Computed values

Compound, Space group, Case, Theory, Remark, Result
(110) facet of α-PdCl2, -, "reaction Pd* + 2 Cl* + Hhfac(g) → Pd vacancy + PdCl(hfac)(g) + HCl(g) at a top Pd atom (originally bonded to 4 Cl), 1.55 nm² cell", RPBE//r²SCAN+rVV10, r2SCAN+rVV10 missed its lab check on which materials etch, overall reaction energy per atom removed 2.14 eV
wurtzite AlN, P63mc, "Na on Al's site, net spin 2 μB at charge 0 and 1 μB at charge -1, in a metastable form at charge -1", r²SCAN + one-dimensional multiphonon theory with HSE06 coupling, "from an extrapolated curve; other routes probably dominate; such values missed their lab check badly, and real capture can be far faster", direct multiphonon capture cross-section at 300 K (hole capture at charge -1) 4.1e-17 cm²
"interstitial H near the SiO2/Si0.75Ge0.25(110) interface, with Si0.75Ge0.25 strained to match Si", -, "0.3 Å into the Si0.75Ge0.25 from interface 1, bonded to 2 Si at charge +1, bonded to 1 Si at charge -1", HISS, one site in one model; shallow levels aren't counted, stable charge with the Fermi level at the VBM of Si0.75Ge0.25 1 e; stable charge with the Fermi level at the CBM of Si0.75Ge0.25 -1 e
triply Si-backbonded Si dangling-bond defect with additional F close to where HfSiO4 meets the (001) face of silicon, -, "0.6 Å into the Si from interface 2, the lower (001) face of Si against HfSiO4", HSE, one site in one model; shallow levels aren't counted; a lower structure may be missing, stable charge across the gap of Si 0.00 e
gas-phase oxidative addition Ru(cod)(CO)2 + CH3CH2I → Ru(C2H5)(cod)I(CO)2, -, "cod: 1,5-cyclooctadiene", r²SCAN-D4//ωB97X-D3(BJ), the same calculation in ωB97M-V missed its lab check on activation energies; backside and radical paths weren't searched, "activation enthalpy at 298 K (from separated reactants, singlet path) 56.4 kJ/mol"
OsSi, Pm-3m, "self-supporting film (orientation (110), thickness 1.87 nm), 9 atomic layers, 300 K, current along [1-10]", PBEsol + non-self-consistent spin-orbit coupling on rescaled r²SCAN geometries, not checked against measurements, ballistic conductance per width (Fermi level shifted by -0.2 eV) 12.6 G₀/nm; ballistic conductance per width (Fermi level shifted by -0.1 eV) 11.2 G₀/nm; ballistic conductance per width (Fermi level shifted by +0.1 eV) 7.34 G₀/nm; ballistic conductance per width (Fermi level shifted by +0.2 eV) 7.06 G₀/nm
pre-reactive complex of the gas-phase protonolysis reaction SnCl2 + (CH3)3CNH2 -> Sn((CH3)3CNH)Cl + HCl, -, singlet, ωB97X-D3(BJ), -, Sn-Cl distance (bond that the reaction breaks) 2.41 Å; Sn-Cl Mayer bond order (bond that the reaction breaks) 0.85; H-N distance (bond that the reaction breaks) 1.02 Å; H-N Mayer bond order (bond that the reaction breaks) 0.94; Sn-N distance (bond that the reaction forms) 2.33 Å; Sn-N Mayer bond order (bond that the reaction forms) 0.40
a Ga vacancy near the interface of pseudomorphic Al0.25Ga0.75N on GaN(0001), -, "1.6 Å into the GaN from interface 2, the N face, (000-1), of GaN against Al0.25Ga0.75N, at a site bonded to 4 N", HSE, one site in one model; the defect moves or rebonds away from this site; this method missed its lab check; includes rebonding, mass-weighted displacement ΔQ between the charge states (+3/0) 11.5 amu^½ Å